| compound | symmetry | system | method | remark | result |
|---|---|---|---|---|---|
| hexagonal CoFe₇ | #187 | - | DFT-PBEsol | doubtful: the cells may be in different spin or electronic states, so their differences needn't come from the stated change | density of states N(E) averaged over approximately EF ± 0.4 eV 1.366 states/eV per atom |
| W2RhAl5 | P4/mmm | - | DFT-PBEsol | - | density of states N(E) averaged over approximately EF ± 0.4 eV 0.608 states/eV per atom |
| cubic Sc₆Mg₂C | #225 | neutral missing Mg atom, supercell of 36 atoms | HSEsol | doubtful: the average over energy may be far from the value at the Fermi level itself, and can even change the other way | density of states N(E) averaged over approximately EF ± 0.4 eV 0.755 states/eV per atom |
| Ti3NbN4 | Pm-3m | - | r2SCAN-L | - | density of states N(E) averaged over approximately EF ± 0.4 eV 0.463 states/eV per atom |
| hexagonal Co₄Rh | #187 | Ru incorporated on the Rh sublattice, dopant: Ru, 25% | DFT-PBEsol | - | density of states N(E) averaged over approximately EF ± 0.4 eV 1.121 states/eV per atom; spin polarization around the Fermi energy -25.10 %; total spin moment ms of the cell 26.84 μB; max. atomic spin moment ms 1.847 μB |
| monoclinic Au₅Sr₄Ge₃ | #8 | - | r2SCAN+D3(BJ) | - | density of states N(E) averaged over approximately EF ± 0.4 eV 0.295 states/eV per atom |
| tetragonal La₄AsTe₇ | #115 | - | HSE03 | doubtful | density of states N(E) averaged over approximately EF ± 0.4 eV 0.181 states/eV per atom |
| rhombohedral GaFe | #166 | Mg incorporated on the Fe sublattice (site 1 of 3), 1 out of 13 | DFT-r2SCAN | - | density of states N(E) averaged over approximately EF ± 0.4 eV 0.447 states/eV per atom; spin polarization around the Fermi energy -50.74 %; total spin moment ms of the cell 27.36 μB; max. atomic spin moment ms 2.592 μB |
| Sr3YZn4 | P4/mmm | - | DFT-HSE06 | - | density of states N(E) averaged over approximately EF ± 0.4 eV 0.567 states/eV per atom |
| trigonal Al₂TaTi₅C₄ | #164 | neutral missing Ti atom (site 1 of 3), supercell of 48 atoms | r2SCAN+SOC | - | density of states N(E) averaged over approximately EF ± 0.4 eV 0.358 states/eV per atom |
| tetragonal Rh₂CaBaGe₂ | #99 | - | DFT-HSE06 | - | density of states N(E) averaged over approximately EF ± 0.4 eV 0.393 states/eV per atom |
| rhombohedral MoVTi₆C₄ | #160 | neutral vanadium interstitial, supercell of 24 atoms | DFT (LDA) | - | density of states N(E) averaged over approximately EF ± 0.4 eV 0.683 states/eV per atom |
| orthorhombic MoNbTaZrS₈ | #25 | - | optB86b-vdW | doubtful: a missing or small moment may come from starting with too little spin, or none | density of states N(E) averaged over approximately EF ± 0.4 eV 0.534 states/eV per atom; max. atomic spin moment ms 0.000 μB |
| orthorhombic PdNb₂ | #69 | - | HISS | - | density of states N(E) averaged over approximately EF ± 0.4 eV 0.570 states/eV per atom |
| trigonal MoV₂TiN₄ | #156 | neutral missing N atom (next to 3 Mo and 3 V), supercell of 32 atoms | DFT-HSE06 | - | density of states N(E) averaged over approximately EF ± 0.4 eV 0.347 states/eV per atom |
| tetragonal In₃AuMg₁₂ | #123 | Pb incorporated on the In sublattice (site 1 of 2), 1 out of 6 | DFT-HSE06 | - | density of states N(E) averaged over approximately EF ± 0.4 eV 0.369 states/eV per atom |